Within r2SCAN ΔSCF on r2SCAN+rVV10 geometries, an O atom (bonded to C, and to Si of the surface) of intact adsorbed hexafluoroacetylacetone (enol) on amorphous Si2N2O surface with NH2, OH and NH densities of 1.7, 3.4 and 3.4 nm⁻², respectively (surface coverage 0.85 nm⁻²) (remark: its lab check passed, but had no case like this; one small patch, and a learned potential made the glass; the surface is metastable, as it has a lower form; at best metastable, as a reacted form is lower) is found to have an O 1s binding energy (referenced to the vacuum level of the adsorbate-free surface, calibrated to one measured line) of 537.29 eV, an O 1s BE shift from the substrate signal of 0.93 eV, an O 1s initial-state shift vs. the substrate line of 0.81 eV and a relaxation contribution to the O 1s chemical shift with respect to the substrate peak of 0.12 eV.